glassy GeSbSe (atomic ratio Ge:Sb:Se = 13:48:39) / r²SCAN+rVV10 (remark: a learned potential made the glass) / density ρ 5.482 g/cm^3 / elastic modulus 26.5 GPa / mean number of nearest neighbours 2.84 / average bond length 2.682 Å / energy of formation from the elements -0.0577 eV atom⁻¹
glassy GeSeS (atomic ratio Ge:Se:S = 5:63:32) / DFT (r2SCAN) (remark: a learned potential made the glass) / DC dielectric constant 7.10
glassy Ta–Zr–O (16 at.% Ta, 14.7 at.% Zr and 69.3 at.% O) / DFT (r2SCAN) (remark: a learned potential made the glass) / DC dielectric constant 20.6
glassy Hf–Ti–O (18 at.% Hf, 15.3 at.% Ti and 66.7 at.% O) / DFT (r2SCAN) (remark: a learned potential made the glass) / DC dielectric constant 22.5
glassy Sc–Hf–La–Al–O–N (12.3 at.% Sc, 11.4 at.% Hf, 11.4 at.% La, 7.2 at.% Al, 34.6 at.% O and 23.1 at.% N) / DFT (r2SCAN) (remark: a learned potential made the glass) / DC dielectric constant 22.3
amorphous Hf88Ti12 oxide / r²SCAN with HSE06's shift (remark: a learned potential made the glass) / calculated Tauc-plot optical bandgap 4.25 eV / refractive index n at λ = 633 nm 2.153
amorphous Fe43Co22Ta5B30 alloy / DFT (r2SCAN) (remark: a learned potential made the glass) / density ρ 8.280 g/cm^3 / mean number of nearest neighbours 11.9 / average bond length 2.411 Å / energy of formation from the elements -0.0521 eV atom⁻¹
glassy GaGeSe (atomic ratio Ga:Ge:Se = 29:38:33) / r²SCAN+rVV10 (remark: a learned potential made the glass) / density ρ 5.047 g/cm^3 / elastic modulus 63.9 GPa / mean number of nearest neighbours 3.61 / average bond length 2.472 Å / energy of formation from the elements -0.224 eV atom⁻¹
amorphous Al65Pb25Si10 oxide / DFT (r2SCAN) (remark: a learned potential made the glass) / DC dielectric constant 10.1
amorphous La84Hf11Zr5 oxide / r²SCAN with HSE06's shift (remark: a learned potential made the glass) / calculated Tauc-plot optical bandgap 5.09 eV / refractive index n at λ = 633 nm 2.096
glassy Nb–La–Al–O (13.5 at.% Nb, 12.1 at.% La, 9 at.% Al and 65.4 at.% O) / r²SCAN with HSE06's shift (remark: a learned potential made the glass) / calculated Tauc-plot optical bandgap 4.67 eV / refractive index n at λ = 633 nm 2.030
glassy GeAsTe (atomic ratio Ge:As:Te = 15:16:69) / DFT (r2SCAN) (remark: a learned potential made the glass) / DC dielectric constant 25.3